Simulation summary

rhombohedral Li2MnSn3O8 (R-3m, No. 166) by r²SCAN+U -> mean Li Bader volume 3.6 Å³, mean Mn Bader volume 10.0 Å³, mean Sn Bader volume 10.1 Å³, mean O Bader volume 15.7 Å³